## alpha-V₃S (110)
r²SCAN results
workfunction: 3.49 eV

## Al₄V₂O₉ (No. 165)
r2SCAN+U results
enthalpy of formation: -3.07 eV/atom

## ThCr2Si2-type SrPd2Sb2 (I4/mmm)
r²SCAN results
enthalpy of formation: -0.81 eV/atom

## Sc₃O₃(BO₃) (No. 8)
r²SCAN results
bulk modulus B: 144 GPa